[r2SCAN ΔSCF on r2SCAN+rVV10 geometries] bare monoclinic HfO2(001), surface O atom (bonded to H and 2 Hf; 0.1 Å above the adsorbate-free surface's top heavy atom) beside reacted EtSH (split into C2H5S (on Hf) and H (on O)), coverage 0.95 per nm² (remark: its lab check passed, but had no case like this; the surface is metastable, as it has a lower form; other products may be lower): O 1s binding energy (referenced to the vacuum level of the adsorbate-free surface, calibrated to one measured line) = 537.73 eV, O 1s core-level shift with respect to the substrate line = 1.68 eV, initial-state contribution to the O 1s core-level shift relative to the substrate peak = 0.85 eV, relaxation contribution to the O 1s chemical shift with respect to the substrate peak = 0.83 eV
[r2SCAN ΔSCF on r2SCAN+rVV10 geometries] hydroxylated monoclinic ZrO₂(-111) surface (4.5 bridging OH/nm²), surface O atom (bonded to H and Zr, and to Ru of the adsorbate; 0.4 Å above the adsorbate-free surface's top heavy atom) beside intact adsorbed RuO4, coverage = 0.75/nm2 (remark: its lab check passed, but had no case like this; a bond of the surface opens): O 1s binding energy (referenced to the vacuum level of the adsorbate-free surface, calibrated to one measured line) = 536.12 eV, O 1s core-level shift with respect to the substrate line = 1.46 eV, initial-state contribution to the O 1s core-level shift relative to the substrate peak = 0.53 eV, relaxation contribution to the O 1s chemical shift with respect to the substrate peak = 0.93 eV
[HSE06 ΔSCF on r2SCAN+rVV10 geometries] amorphous Al2O3 with 7.2 OH per nm², surface O atom (bonded to H and 2 Al, and to Hf of the adsorbate; donating an H bond to O; 1.3 Å below the adsorbate-free surface's top heavy atom) beside intact adsorbed HfI4, coverage 0.90 per nm² (remark: its lab check passed, but had no case like this; one small patch, and a learned potential made the glass; the surface is metastable, as it has a lower form; a bond of the surface opens): O 1s binding energy (referenced to the vacuum level of the adsorbate-free surface, calibrated to one measured line) = 537.17 eV, O 1s core-level shift with respect to the substrate line = 1.17 eV
[PBEsol ΔSCF on r2SCAN+rVV10 geometries] bare amorphous InGaZnO4, surface O atom (bonded to Ga, Zn and In, and to Al of the adsorbate; 1.9 Å below the adsorbate-free surface's top heavy atom) beside reacted AlMe3 (split into C2H6Al (on O and Zn) and CH3 (on In)), coverage 0.86 per nm² (remark: its lab check passed, but had no case like this; one small patch, and a learned potential made the glass; other products may be lower): O 1s binding energy (referenced to the vacuum level of the adsorbate-free surface, calibrated to one measured line) = 536.76 eV, O 1s core-level shift with respect to the substrate line = 0.67 eV
[PBEsol ΔSCF on r2SCAN+rVV10 geometries] α-cristobalite SiO₂(101) slab with single (Q3) silanols at a coverage of 4.9 nm⁻², surface O atom (bonded to Si, and to W of the adsorbate; 0.1 Å above the adsorbate-free surface's top heavy atom) beside the adsorbed product of the step O-WF5* + BEt3 → O-WEtF4* + BEt2F (earlier: WF6 binds at O-H and loses F as HF), coverage = 0.61/nm2 (remark: its lab check passed, but had no case like this; the product may have lower forms): O 1s binding energy (referenced to the vacuum level of the adsorbate-free surface, calibrated to one measured line) = 538.40 eV, O 1s core-level shift with respect to the substrate line = 0.46 eV
[RPBE ΔSCF on r2SCAN+rVV10 geometries] O-covered Ir(111) (0.25 ML, fcc sites, 2×2), surface O atom (bonded to 3 Ir, and to Si of the adsorbate; 0.2 Å above the adsorbate-free surface's top heavy atom) beside reacted SiMe3Cl (split into C3H9Si (on O) and Cl (on Ir)), coverage = 0.98/nm2 (remark: its lab check passed, but had no case like this; other products may be lower): O 1s binding energy (referenced to the Fermi level, calibrated to one measured line) = 530.66 eV
[r2SCAN ΔSCF] MIM structure with a monoclinic HfO₂(010) dielectric, TiN(001) electrodes and 3.7 × 10¹⁴ cm⁻² of excess O, O atom (bonded to 1 Ti at 1.93 Å and 2 Hf at 2.13 to 2.25 Å; 3.1 Å from the defect's centre; 2.1 Å into the monoclinic HfO2(010) from the electrode's outer plane) at O on N's site (in the electrode's outer plane) in a stack (remark: atoms' shifts narrowly missed their lab check; one small model of the interface; the oxide's binding energies are probably too high): O 1s binding energy relative to the Fermi level, calibrated to one measured line = 530.37 eV
[RPBE ΔSCF on r2SCAN+rVV10 geometries] bare Mo(110) slab, O atom (in C4O4W; bonded to C and W) of the adsorbed product of the step W(CO)5* → W(CO)4* + CO* (earlier: W(CO)6 dissociates at its bond to CO), coverage = 0.89/nm2 (remark: its lab check passed, but had no case like this; the product may have lower forms): O 1s binding energy (referenced to the Fermi level, calibrated to one measured line) = 531.08 eV
[r2SCAN ΔSCF on r2SCAN+rVV10 geometries] bare RuAl(110) surface, O atom (bonded to H and O) of intact adsorbed H2O2, coverage = 1.00/nm2 (remark: its lab check passed, but had no case like this; at best metastable, as a reacted form is lower): O 1s binding energy (referenced to the Fermi level, calibrated to one measured line) = 531.68 eV
[PBEsol ΔSCF on r2SCAN+rVV10 geometries] (2×2)-O/Ru(0001) (0.25 ML, hcp hollow), O atom (bonded to H and C, and to Ru of the surface; donating an H bond to O) of intact adsorbed tBuOH, coverage = 0.99/nm2 (remark: its lab check passed, but had no case like this): O 1s binding energy (referenced to the Fermi level, calibrated to one measured line) = 532.56 eV